Simulation summary

We ran r²SCAN-D4//ωB97X-D3(BJ) on the reactant complex of the gas-phase reaction MoO2Br2 + B(OH)(OSiH3)2 → MoO(OB(OSiH3)2)(OH)Br2 (singlet; second reactant: a molecular model of boron's hydroxyl; surface modeled: silica) (remark: not checked against measurements) and found that its 298 K enthalpy referenced to the isolated reactants is -23.5 kJ/mol.
When the reactant complex of the gas-phase protolysis Ir(C2H4)2Cp + HCOOH → Ir(C2H4)2(HCOO) + CpH (singlet) is calculated with ωB97M-V//ωB97X-D3(BJ) (remark: not checked against measurements), the 298 K enthalpy referenced to the isolated reactants is -40.0 kJ/mol.
We ran r²SCAN-D4//ωB97X-D3(BJ) on the reactant complex of the gas-phase abstraction Al(CH3CH(CH3)O)(CH3)2 + CH3 → Al(CH3CH(CH2)O)(CH3)2 + CH4 (doublet) (remark: not checked against measurements) and found that its 298 K enthalpy referenced to the isolated reactants is -29.8 kJ/mol.
We ran PBE0-D3(BJ)//ωB97X-D3(BJ) on the reactant complex for gas-phase abstraction from IrCl3 by atomic hydrogen to give IrCl2 and HCl (quartet) (remark: not checked against measurements; strong spin-orbit coupling is left out) and found that its 298 K enthalpy referenced to the isolated reactants is -217.3 kJ/mol.
We ran r²SCAN-D4//ωB97X-D3(BJ) on the reactant complex of the gas-phase reaction Al(CH3CH(CH3)O)(CH3)2 + Si(OH)2(OSiH3)2 → Al(OSi(OH)(OSiH3)2)(CH3)2 + CH3CH(CH3)OH (singlet; second reactant: a molecular model of a geminal silanol; surface modeled: silica) (remark: not checked against measurements) and found that its 298 K enthalpy referenced to the isolated reactants is -110.6 kJ/mol.
When the RhCl3···HI precursor complex on the gas-phase oxidative-addition pathway to RhHCl3I (singlet) is calculated with r²SCAN-D4//ωB97X-D3(BJ) (remark: not checked against measurements; a ground state's spin is unsure), the 298 K enthalpy referenced to the isolated reactants is -53.9 kJ/mol.
We ran PW6B95-D3(BJ)//ωB97X-D3(BJ) on the pre-reaction complex of the gas-phase insertion CuI + SiH2 → Cu(SiH2I) (singlet) (remark: not checked against measurements) and found that its 298 K enthalpy referenced to the isolated reactants is -170.7 kJ/mol.
We ran PBE0-D3(BJ)//ωB97X-D3(BJ) on the gas-phase WCl5 + SiH3 abstraction product complex before separation into WCl4 and SiH3Cl (triplet) (remark: not checked against measurements; strong spin-orbit coupling is left out) and found that its 298 K enthalpy referenced to the isolated reactants is -214.2 kJ/mol.